1. (010) monoclinic CaBiS2Br surface [C2/m, No. 12], 6.0 Å thick film: hybrid DFT (HSE06) calculated smallest direct gap 2.391 eV
2. monoclinic PtPd4Bi intermetallic [C2/m, No. 12], Pb incorporated on the Bi sublattice (Pb_Bi), substituted fraction x = 1/6: optB88-vdW (remark: doubtful: it includes the strain energy of another functional's geometry) substitution energy -0.18 eV
3. AuAlS2 [P2/c]: PET-MAD-S 1.6 (machine-learned potential) (remark: without LO-TO splitting) highest zone-center phonon frequency 455 cm-1
4. (010) monoclinic ordered In0.5Ga1.5NAs surface [Cm, No. 8], 7.2 Å thick film: HSE03 electron affinity 4.33 eV
5. orthorhombic germanium monoxide (GeO) [Pca2_1, No. 29], two-dimensional (2D) nanosheet, number of layers: 2: r²SCAN+rVV10 mean electron effective mass 0.82 m_e
6. iron arsenide (FeAs), (001)-oriented film, around 9 angstroms thick, outermost arsenic swapped out for bismuth: DFT-PBEsol work function 4.30 eV
7. (10-10) trigonal La3Sb2S surface [P-3m1, No. 164], 11.5 Å thick film: DFT (r2SCAN) density of states within about 0.2 eV of the Fermi level 0.476 states/eV per atom
8. trigonal yttrium scandium sulfide YSc2S3 [P-3m1, No. 164], neutral vacancy on the Y sublattice (V_Y), cell size N_atoms = 24: WC density of states within about 0.4 eV of the Fermi level 0.453 states/eV per atom
9. TaO2 [P21/c], (001) surface, 10.1 Å film: SG4 (remark: doubtful: it includes the strain energy of another functional's geometry) surface energy 0.95 J/m2
10. TaCoAl2 [P4/mmm], (110) surface, 6.0 Å film: DFT (r2SCAN) work function 4.51 eV
11. orthorhombic MgPd6Zn5 intermetallic [Cmmm, No. 65], neutral Mg-on-Zn antisite defect (Mg_Zn) (site 3 of 3), cell size N_atoms = 36: HSEsol density of states within about 0.4 eV of the Fermi level 0.195 states/eV per atom
12. tetragonal silver copper thallium chloride AgCuTl2Cl6 [I4/mmm, No. 139], neutral Tl-on-Cl antisite defect (Tl_Cl) (site 2 of 2), 30-site supercell, all Δμ = 0 relative to the elemental phases: r²SCAN+SOC (remark: doubtful: it includes the strain energy of another functional's geometry) formation energy 0.08 eV
13. monoclinic NbWS3Te [Pm, No. 6], neutral vacancy on the W sublattice (V_W), cell size N_atoms = 36: mBEEF density of states within about 0.4 eV of the Fermi level 0.452 states/eV per atom
14. 2H-cuprous aluminate, Zr incorporated on the Cu sublattice (Zr_Cu), substituted fraction x = 1/8: DFT (LDA) net spin moment of the cell 1.005 μB, largest spin moment on one atom 0.332 μB
15. tetragonal copper molybdenum selenide Cu2MoSe4 [P-42m, No. 111], two-dimensional (2D) nanosheet, 1-layer: HSEsol calculated band gap 1.65 eV
16. corundum-type Ti2O3 [R-3c]: DFT-PBEsol density of states within about 0.4 eV of the Fermi level 0.582 states/eV per atom
17. Al1 Bi2 Hf3 Zr3 [#189], neutral Al-on-Bi antisite defect, 27-atom cell, from the pure elements: BEEF-vdW formation energy 0.10 eV
18. (11-20) rhombohedral ordered In0.2Ga0.2Al0.6P surface [R3m, No. 160], 5.9 Å thick film: HSE03 ionization energy 5.88 eV
19. rhombohedral Sr2PAt [R-3m, No. 166], neutral vacancy on the Sr sublattice (V_Sr), cell size N_atoms = 28: DFT (r2SCAN) mean outward shift of the defect site's first shell of neighbours 0.121 Å, largest shift of a host atom 0.124 Å
20. trigonal magnesium manganese iodide Mg2MnI6 [P-31m, No. 162], two-dimensional (2D) nanosheet, number of layers: 2: r²SCAN+rVV10 ionization energy 6.21 eV
21. rhombohedral tantalum vanadium carbide Ta3V2C5 [R-3m, No. 166], neutral vacancy on the Ta sublattice (v_Ta) (site 1 of 2), cell size N_atoms = 40: DFT (r2SCAN) density of states within about 0.4 eV of the Fermi level 0.339 states/eV per atom
22. A15 Cr3Pt [Pm-3n, No. 223], Re incorporated on the Pt sublattice (Re_Pt), 25% Re-doped: hybrid DFT (HSE06) density of states within about 0.4 eV of the Fermi level 0.698 states/eV per atom
23. rhombohedral TlO3Cl [R3m, No. 160], neutral vacancy on the Cl sublattice (V_Cl), cell size N_atoms = 35: hybrid DFT (HSE06) net spin moment of the cell 1 μB
24. (11-20) rhombohedral ordered In0.75Al0.25P surface [R-3m, No. 166], 5.7 Å thick film: DFT (r2SCAN) mean distance to the nearest neighbour 2.597 Å, distance between the film's outermost nuclei 3.855 Å, shortest distance between two atoms 2.411 Å
25. Tl3Cu3Ta2S8 [P1], Cd substituting for Cu (site 2 of 2), 1 in 6: DFT-PBEsol net spin moment of the cell 0.997 μB, largest spin moment on one atom 0.095 μB
26. tetragonal Fe5Co4Ni intermetallic [P4/m, No. 83], (101)-oriented surface, 10.3 Å thick film: DFT-PBEsol net magnetic moment 2.15 μB/atom
27. tetragonal magnesium ruthenium germanide MgRu2Ge2 [I4/mmm, No. 139]: hybrid DFT (HSE06) calculated band gap 0.00 eV
28. (100) orthorhombic yttrium germanide YGe surface [Pnma, No. 62], 11.8 Å thick film: DFT (LDA) density of states within about 0.2 eV of the Fermi level 0.672 states/eV per atom
29. trigonal HfZr2Ru3 intermetallic [P-3m1, No. 164]: PET-MAD-S 1.6 (machine-learned potential) lowest optical phonon at the zone centre (negative if imaginary) 76.17 cm⁻¹
30. ZrTiGeSi3 [C2], (100) surface, 8.7 Å film: r²SCAN+rVV10 (remark: doubtful: it includes the strain energy of another functional's geometry) surface energy 1.74 J/m2
31. cubic Mg3Ga intermetallic [Pm-3m, No. 221]: DFT-PBEsol calculated band gap 0.00 eV
32. Ga6NP2As3 [Pm], Zn substituting for Ga (site 6 of 6), 1 in 12: TM (remark: doubtful: it includes the strain energy of another functional's geometry) substitution energy 0.88 eV